Computed values

Calculations on N on O's site next to Si on La's site in hexagonal La2O3 (space group P-3m1) (charge +3, spin 1/2, on the O site with 4 La at a mean 2.39 Å, about C1 symmetry, nucleus: La with 7 O at 2.30 to 2.86 Å, 3.63 Å from the atom with the most spin) with HSE06 (remark: the isotropic part lacks core polarization) yield an isotropic hyperfine constant a_iso of ¹³⁹La of 8.10 MHz and an axial component T of the ¹³⁹La A-tensor (A∥ = a_iso + 2T) of 3.36 MHz.